Simulation summary

## Si in No. 227, ordered alloy with arsenic at a site fraction x = 1/32 on the silicon sublattice, Si31As (I-43m), uncharged cell, pure shear stress on (111) along [11-2], other stresses zero
r2SCAN results
d(Si–As) of the most stretched bond at shear strain γ = 0%: 2.426 Å
d(Si–As) of the most stretched bond at shear strain γ = 1.4%: 2.426 Å
d(Si–As) of the most stretched bond at shear strain γ = 3.5%: 2.427 Å
d(Si–As) of the most stretched bond at shear strain γ = 7%: 2.431 Å
d(Si–As) of the most stretched bond at shear strain γ = 10.5%: 2.435 Å
d(Si–As) of the most stretched bond at shear strain γ = 14%: 2.442 Å